Calculated properties

Within HSE06, a C_{N} center (site 7 of 8) in Hf6 N8 Nb1 Zr1 [#156] (12.5% C) is found to have a density of states within about 0.4 eV of the Fermi level of 0.189 states/eV per atom. Within r2SCAN, Ba2MgAg7 [P-4m2] is found to have a density of states within about 0.4 eV of the Fermi level of 0.374 states/eV per atom. A Sb_{Sn} center in Ga1 Ir2 Sn1 Sr1 [#67] (1 in 6) was studied in N12, where its density of states within about 0.4 eV of the Fermi level equals 0.455 states/eV per atom. An Al_{Co} center in Co1 Rh1 W2 [#139] (1 in 8) was studied in r2SCAN, where its density of states within about 0.4 eV of the Fermi level equals 0.580 states/eV per atom. ordered CoAs0.25Sb0.75 [#25] was studied in MS1, where its density of states within about 0.4 eV of the Fermi level equals 0.626 states/eV per atom. An Ag_{Ir} center in In1 Ir2 Sc1 [#123] (1 in 16) was studied in HSE06, where its density of states within about 0.4 eV of the Fermi level equals 0.235 states/eV per atom. Within optB88-vdW, a Re_{Hf} center in rock-salt hafnium(IV) carbide (1 in 16) is found to have a density of states within about 0.4 eV of the Fermi level of 0.271 states/eV per atom. A He_{i}^{0} center in Pd1 Rh1 Se3 [#148] (30-atom cell) was studied in SOGGA11, where its density of states within about 0.4 eV of the Fermi level equals 0.553 states/eV per atom.